## gas-phase addition pathway from MoO2Cl2 + SiH4 to Mo(SiH3O)(OH)Cl2
ωB97M-V//ωB97X-D3(BJ) results
remark: not checked against measurements
H(TS) − H(separated reactants) at 298 K on the singlet (S = 0) surface: 177.6 kJ/mol

## gas-phase protolysis Rh(C2H4)2(acac) + HCOOH → Rh(C2H4)2(HCOO) + Hacac, Hacac: acetylacetone (enol), acac: acetylacetonate
PW6B95-D3(BJ)//ωB97X-D3(BJ) results
remark: the same calculation in ωB97M-V missed its lab check on activation energies; the saddle lies below the separated products
H(TS) − H(separated reactants) at 298 K on the singlet (S = 0) surface: -3.1 kJ/mol

## gas-phase reaction Al(C2H5)Cl2 → AlHCl2 + C2H4
r2SCAN+rVV10//PBE0-D3(BJ) results
remark: the same calculation in ωB97M-V missed its lab check on main-group barriers; the saddle lies below the separated products
ΔH‡(298 K), single step: 136.3 kJ/mol

## gas-phase oxidative addition Ru(PhEt) + CH3OH → RuH(CH3O)(PhEt), PhEt: ethylbenzene
PBE0-D3(BJ)//ωB97X-D3(BJ) (ωB97X-V for some structures) results
remark: the same calculation in ωB97M-V missed its lab check on activation energies
H(TS) − H(separated reactants) at 298 K on the singlet (S = 0) surface: -6.2 kJ/mol